[HSE06 on r²SCAN geometries] amorphous InGaZnO4 of low density (4.75 g/cm³), Ga atom (bonded to 4 O; 3.03 Å from the defect) at an O vacancy (charge 0; the missing O was bonded to 1 In, 1 Ga and 1 Zn; nearest metals In at 1.7 Å, Ga at 1.7 Å, Zn at 2.4 Å, Ga at 3.0 Å and Zn at 3.7 Å) (remark: such values missed their lab check; a learned potential made the glass): quadrupole interaction constant C_Q of the ⁷¹Ga nucleus = 13.4 MHz